We ran r2SCAN+D3(BJ) on a two-dimensional (2D) nanosheet of Sb₂STe₂ (P2/m) (1 layer) and found that its enthalpy of formation is -0.10 eV/atom.
When Mg3BeC4N8 (I222) is calculated with PET-OMat-S (machine-learned potential), the enthalpy of formation is -0.61 eV/atom.
We ran DFT-PBEsol on PdNiPt₈La₂ (P6̄m2) and found that its enthalpy of formation is -0.69 eV/atom.
When In₅Hf₆Sb (Cmmm) is calculated with r2SCAN+SOC (remark: doubtful: it includes the strain energy of another functional's geometry), the enthalpy of formation is -0.25 eV/atom.
When PtCo₂W (Cmcm) is calculated with MACE-MPA-0 (machine-learned potential), the enthalpy of formation is -0.17 eV/atom.
We ran DFT (LDA) on Ta3NbPd8 (Immm) (remark: doubtful: it includes the strain energy of another functional's geometry) and found that its enthalpy of formation is -0.44 eV/atom.
We ran PET-MAD-S 1.6 (machine-learned potential) on W₆NbTa (Imm2) and found that its enthalpy of formation is -0.05 eV/atom.
When Ti2RhSi2 (P4/mbm) is calculated with vdW-DF3-opt1 (remark: doubtful: it includes the strain energy of another functional's geometry), the enthalpy of formation is -0.89 eV/atom.
When Ru₂GeSi (P2₁) is calculated with DFT-PBEsol, the enthalpy of formation is -0.49 eV/atom.
We ran r2SCAN+D3(BJ) on Ga₂ZnSe₂S₂ (Pm) (remark: doubtful: it includes the strain energy of another functional's geometry) and found that its enthalpy of formation is -0.69 eV/atom.
When Cu₂MgSiTeS₃ (Pmn2₁) is calculated with DFT-r2SCAN, the enthalpy of formation is -0.68 eV/atom.
We ran DFT-PBEsol on Nb2N3 (Pnma) and found that its enthalpy of formation is -1.12 eV/atom.
When Ni₃Co₂ (I4/mmm) is calculated with DFT-PBEsol, the enthalpy of formation is -0.01 eV/atom.
When Ti₃S₄Te₂ (C2/m) is calculated with r2SCAN+D3(BJ), the enthalpy of formation is -1.32 eV/atom.
We ran DFT-HSE06 on Al₃GaLa (I4mm) (remark: doubtful: it includes the strain energy of another functional's geometry) and found that its enthalpy of formation is -0.49 eV/atom.
When Al₂TaTi₃C₂ (P3m1) is calculated with PET-OMat-S (machine-learned potential), the enthalpy of formation is -0.71 eV/atom.